{"compound": "rhombohedral CsO3Cl", "space_group": "R3m", "system": "(11-20) in-plane biaxial strain of -1.5%", "method": "PBE", "energy difference ΔE with respect to the unstrained lattice [meV per atom]": 1.066, "mean in-plane stress σ∥ (positive = tensile) [GPa]": -0.339}
{"compound": "tetragonal ThSbTe", "space_group": "P4/nmm", "system": "+1.5% (001) biaxial strain, out-of-plane dimension fixed", "method": "MACE-MPA-0 (machine-learned potential)", "energy difference ΔE with respect to the unstrained lattice [meV per atom]": 7.871, "mean in-plane stress σ∥ (positive = tensile) [GPa]": 2.702}
{"compound": "ε-TaN", "space_group": "P-62m", "system": "(10-10) in-plane biaxial strain of +1.5%", "method": "PET-OMat-S (machine-learned potential)", "energy difference ΔE with respect to the unstrained lattice [meV per atom]": 9.661, "mean in-plane stress σ∥ (positive = tensile) [GPa]": 8.733}
{"compound": "B2 IrAl", "space_group": "Pm-3m", "system": "uniaxially strained by -2% along [111]", "method": "MACE-MPA-0 (machine-learned potential)", "energy difference ΔE with respect to the unstrained lattice [meV per atom]": 6.402, "longitudinal stress in uniaxial tension (+) or compression (−) [GPa]": -7.783}
{"compound": "monoclinic lithium tantalum niobium oxide (Li2TaNbO6)", "space_group": "C2", "system": "uniaxially strained by +0.5% along [001]", "method": "PBEsol", "energy difference ΔE with respect to the unstrained lattice [meV per atom]": -0.012, "longitudinal stress in uniaxial tension (+) or compression (−) [GPa]": 0.484}
{"compound": "tetragonal Mg4SiGe", "space_group": "P4/mmm", "system": "uniaxially strained by +1.5% along [100]", "method": "r2SCAN+D3(BJ)", "energy difference ΔE with respect to the unstrained lattice [meV per atom]": 1.745, "longitudinal stress in uniaxial tension (+) or compression (−) [GPa]": 1.745}
{"compound": "rhombohedral Ga7P4As2Sb", "space_group": "R3m", "system": "uniaxially strained by -1.5% along [0001]", "method": "PET-OMAD-S+D3(BJ) (machine-learned potential)", "energy difference ΔE with respect to the unstrained lattice [meV per atom]": 1.855, "longitudinal stress in uniaxial tension (+) or compression (−) [GPa]": -1.904}
{"compound": "trigonal indium gallium nitride (In5GaN6)", "space_group": "P3m1", "system": "uniaxially strained by -1% along [11-20]", "method": "r2SCAN", "energy difference ΔE with respect to the unstrained lattice [meV per atom]": 0.841, "longitudinal stress in uniaxial tension (+) or compression (−) [GPa]": -1.702}
{"compound": "ZnCr2O4", "space_group": "Fd-3m", "system": "+2.4% biaxial strain in the (001) plane", "method": "MACE-MPA-0 (machine-learned potential)", "remark": "not the ground state", "energy difference ΔE with respect to the unstrained lattice [meV per atom]": 8.236, "mean in-plane stress σ∥ (positive = tensile) [GPa]": 5.054}
{"compound": "tetragonal zirconium tungsten telluride (ZrWTe8)", "space_group": "P422", "system": "(110) in-plane biaxial strain of -1%", "method": "PET-MAD-S 1.6 (machine-learned potential)", "energy difference ΔE with respect to the unstrained lattice [meV per atom]": 1.211, "mean in-plane stress σ∥ (positive = tensile) [GPa]": -0.675}
{"compound": "β-Si3N4", "system": "uniaxially strained by +2.4% along [11-20]", "method": "GFN1-xTB (tight binding)", "energy difference ΔE with respect to the unstrained lattice [meV per atom]": 4.740, "longitudinal stress in uniaxial tension (+) or compression (−) [GPa]": 5.657}
{"compound": "hexagonal HfSiC2", "space_group": "P63mc", "system": "+1.6% (0001) biaxial strain, out-of-plane dimension fixed", "method": "PBE", "energy difference ΔE with respect to the unstrained lattice [meV per atom]": 6.728, "mean in-plane stress σ∥ (positive = tensile) [GPa]": 5.545}
{"compound": "ferruccite (NaBF4)", "space_group": "Cmcm", "system": "+1.2% [010]/[001] shear strain", "method": "MACE-MPA-0 (machine-learned potential)", "energy difference ΔE with respect to the unstrained lattice [meV per atom]": 0.061, "stress in shear [GPa]": 0.129}
{"compound": "alpha-Ti", "system": "uniaxially strained by +4.5% along [11-20]", "method": "MEAM (force field)", "energy difference ΔE with respect to the unstrained lattice [meV per atom]": 12.20, "longitudinal stress in uniaxial tension (+) or compression (−) [GPa]": 5.035}
{"compound": "tetragonal In2PAs", "space_group": "I-42d", "system": "uniaxially strained by +1.5% along [001]", "method": "PBE", "energy difference ΔE with respect to the unstrained lattice [meV per atom]": 0.884, "longitudinal stress in uniaxial tension (+) or compression (−) [GPa]": 0.754}
{"compound": "K4SnO4", "space_group": "P-1", "system": "-1.5% biaxial strain in the (001) plane", "method": "PBEsol", "energy difference ΔE with respect to the unstrained lattice [meV per atom]": 1.864, "mean in-plane stress σ∥ (positive = tensile) [GPa]": -0.889}
{"compound": "tetragonal cesium rubidium tin bromide (CsRbSn2Br6)", "space_group": "P4/mmm", "system": "(100) in-plane biaxial strain of +1%", "method": "r2SCAN", "remark": "doubtful", "energy difference ΔE with respect to the unstrained lattice [meV per atom]": 1.195}
{"compound": "3R-MoSe2", "space_group": "R3m", "system": "(0001) in-plane biaxial strain of -0.5%", "method": "LDA", "energy difference ΔE with respect to the unstrained lattice [meV per atom]": 0.703, "mean in-plane stress σ∥ (positive = tensile) [GPa]": -1.147}
{"compound": "BiSbTe3", "system": "freestanding sheet, +1.5% in-plane biaxial strain", "method": "MACE-MPA-0 (machine-learned potential)", "energy difference ΔE with respect to the unstrained lattice [meV per atom]": 2.927, "mean in-plane 2D stress (positive = tensile) [N/m]": 0.906}
{"compound": "B2 MgAg", "space_group": "Pm-3m", "system": "(111) in-plane biaxial strain of +1.5%", "method": "SevenNet-0 (machine-learned potential)", "energy difference ΔE with respect to the unstrained lattice [meV per atom]": 2.564, "mean in-plane stress σ∥ (positive = tensile) [GPa]": 1.440}
{"compound": "hexagonal SiC", "space_group": "P63/mmc", "system": "uniaxially strained by -1% along [11-20]", "method": "CHGNet 0.3.0 (machine-learned potential)", "energy difference ΔE with respect to the unstrained lattice [meV per atom]": 1.133, "longitudinal stress in uniaxial tension (+) or compression (−) [GPa]": -4.743}
{"compound": "tetragonal ZnF2", "system": "uniaxially strained by +0.8% along [100]", "method": "PBEsol", "energy difference ΔE with respect to the unstrained lattice [meV per atom]": 0.063, "longitudinal stress in uniaxial tension (+) or compression (−) [GPa]": 0.360}
{"compound": "cubic pyrochlore Sc2Ge2O7", "system": "(111) in-plane biaxial strain of -0.8%", "method": "PBEsol", "energy difference ΔE with respect to the unstrained lattice [meV per atom]": 1.819, "mean in-plane stress σ∥ (positive = tensile) [GPa]": -3.423}
{"compound": "orthorhombic cobalt nickel silicide (CoNi2Si6)", "space_group": "Immm", "system": "+1.5% (001) biaxial strain, out-of-plane dimension fixed", "method": "PBEsol", "remark": "doubtful", "energy difference ΔE with respect to the unstrained lattice [meV per atom]": 6.624}
{"compound": "trigonal Mo2SSe2Te", "space_group": "P3m1", "system": "(0001) in-plane biaxial strain of +0.5%", "method": "MACE-MPA-0+D3(BJ) (machine-learned potential)", "energy difference ΔE with respect to the unstrained lattice [meV per atom]": 0.581, "mean in-plane stress σ∥ (positive = tensile) [GPa]": 0.884}
{"compound": "orthorhombic intermetallic PdPtSn8", "space_group": "C222", "system": "uniaxially strained by +3% along [100]", "method": "PET-MAD-S 1.6 (machine-learned potential)", "energy difference ΔE with respect to the unstrained lattice [meV per atom]": 4.546, "longitudinal stress in uniaxial tension (+) or compression (−) [GPa]": 2.004}
{"compound": "Ga2TeSe", "space_group": "P3m1", "system": "+1.6% biaxial strain in the (0001) plane, other dimensions held", "method": "LDA", "energy difference ΔE with respect to the unstrained lattice [meV per atom]": 4.196, "mean in-plane stress σ∥ (positive = tensile) [GPa]": 1.666}
{"compound": "InI", "system": "sheet, -0.8% biaxial strain in its plane", "method": "PET-OMAD-S (machine-learned potential)", "energy difference ΔE with respect to the unstrained lattice [meV per atom]": 0.707, "mean in-plane 2D stress (positive = tensile) [N/m]": -0.254}
{"compound": "orthorhombic manganese cobalt fluoride (MnCoF4)", "space_group": "Cmmm", "system": "uniaxially strained by +0.8% along [100]", "method": "LDA+U", "remark": "doubtful: it includes the strain energy of another functional's geometry", "energy difference ΔE with respect to the unstrained lattice [meV per atom]": 0.664}
{"compound": "SnSb2Te4", "system": "freestanding sheet, -1.5% in-plane biaxial strain", "method": "PET-MAD-S 1.6 (machine-learned potential)", "energy difference ΔE with respect to the unstrained lattice [meV per atom]": 2.534, "mean in-plane 2D stress (positive = tensile) [N/m]": -1.192}
{"compound": "WMoGe2Si2", "space_group": "Amm2", "system": "+1% biaxial strain in the (001) plane", "method": "PBE", "energy difference ΔE with respect to the unstrained lattice [meV per atom]": 3.708, "mean in-plane stress σ∥ (positive = tensile) [GPa]": 4.074}
{"compound": "Ge3Si3N8", "space_group": "P-6", "system": "-0.8% biaxial strain in the (0001) plane", "method": "PET-OMat-S (machine-learned potential)", "energy difference ΔE with respect to the unstrained lattice [meV per atom]": 2.164, "mean in-plane stress σ∥ (positive = tensile) [GPa]": -3.692}